Simulation summary

1. Ge(111) surface with each topmost Ge atom bonded to one H atom, etch step (*Ge)SiH2F → *GeH + SiHF(g) (SiHF leaving), 1.25 nm² cell: r²SCAN+rVV10 product Ge-H bond length (new bond) 1.54 angstrom